Computed values

Calculations on B3 AlP (biaxial ε∥ = +0.8%, (111) plane) with WC yield an effective mass of electrons of 0.33 m_0.
Calculations on O5 Ti1 W1 in Pmc2_1, No. 26 with DFT (PBEsol) yield an effective mass of electrons of 0.98 m_0.
Experimentally, SiO2 (amorphous) has an electron mass of 0.5 m_e (film, tunnelling effective mass, thermally grown thin oxide, Fowler-Nordheim tunnelling). With DFT (PBEsol), we obtain for alpha-quartz SiO2 in P3221 (at 6 GPa) an effective mass of electrons of 0.47 m_0.
With DFT (PBE), we obtain for CdZn4S5 in I-4m2 (+1% biaxial strain in the (110) plane) an effective mass of electrons of 0.16 m_0.
With WC, we obtain for Al1 As1 Ga1 P1 in Pmm2, No. 25 (uniaxial strain ε = -1.6% along [010]) an effective mass of electrons of 0.32 m_0.
Calculations on B1 Ga7 N8 in Pm, No. 6 with GLLB-SC yield an effective mass of electrons of 0.23 m_0.
With DFT (PBEsol), we obtain for O9 Pb3 Si1 Ti2 in P4/mmm, No. 123 an effective mass of electrons of 0.62 m_0.
With DFT-LDA, we obtain for Cu2 Ga1 O4 Sc1 in P-3m1, No. 164 an effective mass of electrons of 0.47 m_0.
Calculations on O6 Sn1 Sr2 Zr1 in Pmm2, No. 25 with DFT (PBEsol) yield an effective mass of electrons of 0.32 m_0.
Calculations on CsLuC2O6 in C2/c with r2SCAN meta-GGA yield an effective mass of electrons of 1.06 m_0.
In the lab, SnO2 (P42/mnm) at ambient pressure shows an electron mass of 0.3 m_e (density-of-states). Calculations on pyrite-type SnO2 (at p = 4 GPa) with PBEsol+D3 yield an effective mass of electrons of 0.11 m_0.
Calculations on Ge1 Hf1 O4 in C2/m, No. 12 with DFT (PBEsol) yield an effective mass of electrons of 0.48 m_0.
Calculations on Ag2TaNbO6 in R3 (+4.5% biaxial strain in the (0001) plane, other dimensions held) with DFT (PBEsol) yield an effective mass of electrons of 0.60 m_0.
With DFT (PBE), we obtain for Hf1 S4 Ti1 in P-4m2, No. 115 (remark: doubtful: the gap is so narrow that the bands may be inverted) an effective mass of electrons of 0.12 m_0.
With DFT (PBEsol), we obtain for Mg1 S1 Se1 Zn1 in P3m1, No. 156 an effective mass of electrons of 0.17 m_0.
Calculations on Li2 O1 in Fm-3m, No. 225 (at p = 1.5 GPa) with DFT (PBE) yield an effective mass of electrons of 0.52 m_0.
Calculations on S3 Se1 Zr2 in P3m1, No. 156 with PBE+D3(BJ) yield an effective mass of electrons of 0.64 m_0.
With GLLB-SC, we obtain for Ge2 Sb1 Te5 Y1 in P3m1, No. 156 (at p = 4 GPa) an effective mass of electrons of 0.17 m_0.
With PBE+D4, we obtain for Ga1 K2 Na1 P2 in Ibam, No. 72 (uniaxial strain ε = -1.5% along [010]) an effective mass of electrons of 0.18 m_0.
Experiment gives SiC (P63mc) an electron mass of 0.36 m_e (4H, 300 K). Calculations on 4H-SiC in P6_3mc, No. 186 with GFN1-xTB (tight binding) yield an effective mass of electrons of 0.54 m_0.
With AM05, we obtain for Ge1 Si2 in P-3m1, No. 164 (biaxial ε∥ = +2%, (0001) plane) an effective mass of electrons of 0.29 m_0.
Calculations on Al2 Ga1 In1 O6 in Cm, No. 8 (uniaxial strain ε = -3% along [100]) with PBE+D3 yield an effective mass of electrons of 0.27 m_0.
Calculations on Se3 Te1 W2 in P-3m1, No. 164 with DFT-LDA yield an effective mass of electrons of 0.57 m_0.
With DFT-LDA, we obtain for Mo1 S1 Se1 in P3m1, No. 156 an effective mass of electrons of 0.62 m_0.